Computed values

PBEsol (partly with r2SCAN force constants) + T-matrix and Boltzmann transport run on GaInO4Zn (R3m), substitutional calcium impurity at the indium site, ordered model, charge -1, no free-carrier scattering, averaged over directions (remark: the same calculation in r2SCAN missed its lab check on dopants that give free carriers; the defect's scattering is probably a little low; the real, disordered material conducts heat much less well) finished: defect concentration for a 10% reduction in lattice thermal conductivity at 300 K = 1.5e+20 per cm³
PBEsol (partly with r2SCAN force constants) + T-matrix and Boltzmann transport run on diamond (C), interstitial silicon atom, neutral, 2 unpaired electrons (remark: the same calculation in r2SCAN missed its lab check; leaves out scattering by the defect's spin or reorientation; from a small supercell, whose images affect the defect strongly) finished: defect concentration for a 10% reduction in lattice thermal conductivity at 300 K = 1.3e+18 per cm³, defect concentration for a 50% reduction in lattice thermal conductivity at 300 K = 1.9e+19 per cm³
PBEsol (partly with r2SCAN force constants) + T-matrix and Boltzmann transport run on α-Ga2O3 (R-3c), interstitial hydrogen atom, charge +1, no free-carrier scattering, averaged over directions (remark: the same calculation in r2SCAN missed its lab check on dopants that give free carriers; the defect's scattering is probably a little low) finished: defect concentration for a 10% reduction in lattice thermal conductivity at 300 K = 1.9e+20 per cm³
r2SCAN + T-matrix and Boltzmann transport run on 3C-SiC (F-43m), interstitial Zn, charge +2, no free-carrier scattering (remark: this method missed its lab check on dopants that give free carriers; the defect's scattering is probably a little low; may not be converged in the phonon mesh) finished: defect concentration for a 10% reduction in lattice thermal conductivity at 300 K = 2.7e+18 per cm³, defect concentration for a 50% reduction in lattice thermal conductivity at 300 K = 5.7e+19 per cm³
r2SCAN + T-matrix and Boltzmann transport run on ZB InP, substitutional sodium impurity at the indium site, charge -2, no free-carrier scattering (remark: this method missed its lab check on dopants that give free carriers; the defect's scattering is probably a little low) finished: defect concentration for a 10% reduction in lattice thermal conductivity at 300 K = 1.3e+18 per cm³, defect concentration for a 50% reduction in lattice thermal conductivity at 300 K = 2.2e+19 per cm³
r2SCAN + T-matrix and Boltzmann transport run on zinc-blende GaP (F-43m), Na on Ga's site, charge -2, no free-carrier scattering (remark: this method missed its lab check on dopants that give free carriers; the defect's scattering is probably a little low) finished: defect concentration for a 10% reduction in lattice thermal conductivity at 300 K = 1.1e+18 per cm³, defect concentration for a 50% reduction in lattice thermal conductivity at 300 K = 2.6e+19 per cm³
HSE06 (partly with r2SCAN force constants) + T-matrix and Boltzmann transport run on wurtzite GaN, interstitial boron atom, charge +3, no free-carrier scattering, averaged over directions (remark: the same calculation in r2SCAN missed its lab check on dopants that give free carriers; the defect's scattering is probably a little low; from a small supercell, whose images affect the defect strongly) finished: defect concentration for a 10% reduction in lattice thermal conductivity at 300 K = 1.6e+18 per cm³, defect concentration for a 50% reduction in lattice thermal conductivity at 300 K = 2.7e+19 per cm³
PBEsol (partly with r2SCAN force constants) + T-matrix and Boltzmann transport run on zinc-blende AsGa, substitutional germanium impurity at the gallium site, charge +1, no free-carrier scattering (remark: the same calculation in r2SCAN missed its lab check on dopants that give free carriers; the defect's scattering is probably a little low) finished: defect concentration for a 10% reduction in lattice thermal conductivity at 300 K = 2.3e+20 per cm³
HSE06 (partly with r2SCAN force constants) + T-matrix and Boltzmann transport run on diamond cubic Si, erbium on a lattice site, charge -1, Er relaxed off the site, no free-carrier scattering (remark: the same calculation in r2SCAN missed its lab check on dopants that give free carriers; from a small supercell, whose images affect the defect strongly; rough, as an atom is too loosely held to be harmonic) finished: defect concentration for a 10% reduction in lattice thermal conductivity at 300 K = 4.4e+17 per cm³, defect concentration for a 50% reduction in lattice thermal conductivity at 300 K = 1.6e+19 per cm³
r2SCAN + T-matrix and Boltzmann transport run on rutile SnO2 (P42/mnm), Au on Sn's site, charge +1, no free-carrier scattering, averaged over directions (remark: this method missed its lab check on dopants that give free carriers; the defect's scattering is probably a little low) finished: defect concentration for a 10% reduction in lattice thermal conductivity at 300 K = 5.6e+19 per cm³, defect concentration for a 50% reduction in lattice thermal conductivity at 300 K = 7.8e+20 per cm³
HSE06 (partly with r2SCAN force constants) + T-matrix and Boltzmann transport run on corundum (Al2O3), substitutional antimony impurity at the aluminum site, neutral, averaged over directions (remark: the same calculation in r2SCAN missed its lab check; may not be converged in the phonon mesh) finished: defect concentration for a 10% reduction in lattice thermal conductivity at 300 K = 1.6e+19 per cm³, defect concentration for a 50% reduction in lattice thermal conductivity at 300 K = 2.9e+20 per cm³
r2SCAN + T-matrix and Boltzmann transport run on w-AlN, substitutional oxygen impurity at the nitrogen site, charge +1, no free-carrier scattering, averaged over directions (remark: this method missed its lab check on dopants that give free carriers; the defect's scattering is probably a little low) finished: defect concentration for a 10% reduction in lattice thermal conductivity at 300 K = 6.8e+19 per cm³